Simulation summary

At the MACE-MPA-0 (machine-learned potential) level, MgSeTe3Zn3 (Amm2) shows an E_f of -0.60 eV/atom.
According to MACE-MPA-0 (machine-learned potential), KSe2Sm (R-3m) has an E_f of -1.77 eV/atom.
At the r²SCAN level, As7In8Sb (P-4m2) shows an E_f of -0.36 eV/atom.
At the r2SCAN+D3(BJ) level, C9H7As3 (P-1) (remark: doubtful: it includes the strain energy of another functional's geometry) shows an E_f of 0.35 eV/atom.
At the GGA-PBEsol level, FeNi4Ru (Pmmm) shows an E_f of 0.02 eV/atom.
At the r²SCAN level, Nb2Ge (I4/mmm) shows an E_f of -0.31 eV/atom.
According to GGA-PBEsol, BeS4Te2Zn5 (P3m1) has an E_f of -0.65 eV/atom.
At the r²SCAN level, PbMn2Cl6 (P-31m) shows an E_f of -1.53 eV/atom.
At the GGA-PBEsol level, AuBr3ClFe (P1) shows an E_f of -0.44 eV/atom.
According to LAK, AlV2W (P4_2/mmc) has an E_f of -0.16 eV/atom.
At the SevenNet-l3i5 (machine-learned potential) level, AuCo2Fe2Ga2Ni (P-4m2) shows an E_f of -0.17 eV/atom.
At the BEEF-vdW level, Ga2MgTe4 (I422) shows an E_f of -0.31 eV/atom.
At the TM level, HfS2Se2Ta (C2/m) (remark: doubtful: it includes the strain energy of another functional's geometry) shows an E_f of -1.21 eV/atom.
According to r2SCAN+rVV10, Al2CoNbRu2 (Pmma) has an E_f of -0.54 eV/atom.
According to r²SCAN, Fe4O13Sb5 (P-1) (remark: not the ground state) has an E_f of -1.44 eV/atom.
At the DFT-LDA level, Cl6CuNi (R-3) (remark: doubtful: it includes the strain energy of another functional's geometry) shows an E_f of -0.58 eV/atom.
According to r²SCAN, AlLiO2 (I-42d) has an E_f of -3.00 eV/atom. Experimentally, AlLiO2 (phase not stated) has a formation enthalpy of -1188.7 kJ/mol (298 K).
According to RPA@r2SCAN, AgF6Pt (R-3) (started as R-3) has an E_f of -1.20 eV/atom.
According to r²SCAN, Al4ScTa2 (I4/mmm) has an E_f of -0.40 eV/atom.
According to GAM, In7NSb6 (R3m) (remark: doubtful: it includes the strain energy of another functional's geometry) has an E_f of 0.18 eV/atom.
According to r²SCAN, Ga4Si3GeO14 (R-3m) has an E_f of -2.27 eV/atom.
According to TM, InMn2Ti (P4/mmm) (remark: doubtful: it includes the strain energy of another functional's geometry) has an E_f of -0.07 eV/atom.
According to r²SCAN, PdTa3 (Cmmm) has an E_f of -0.15 eV/atom.
At the BEEF-vdW level, Au2Cu3 (I4/mmm) shows an E_f of -0.02 eV/atom.
At the MACE-MPA-0 (machine-learned potential) level, CaGa2S4 (I422) shows an E_f of -1.08 eV/atom.
According to TM, Cu3Ti (Fm-3m) has an E_f of -0.05 eV/atom.
At the rMS-RPBEl level, Ge2Ni3RuSi2 (Amm2) (remark: doubtful: it includes the strain energy of another functional's geometry) shows an E_f of -0.34 eV/atom.
According to HSE, BaCdPd2 (Pmmn) has an E_f of -0.66 eV/atom.
According to rev-vdW-DF2, P4Se3 (R-3m) has an E_f of 0.06 eV/atom.
According to GGA-PBEsol, Mn4Ru3Al (Immm) has an E_f of 0.09 eV/atom.
According to r2SCAN+rVV10, NiO3Pb (Pm-3m) (remark: doubtful: it includes the strain energy of another functional's geometry) has an E_f of -0.98 eV/atom.
At the LAK level, C4H7BrINSe2 (Cc) (remark: doubtful: it includes the strain energy of another functional's geometry) shows an E_f of -0.16 eV/atom.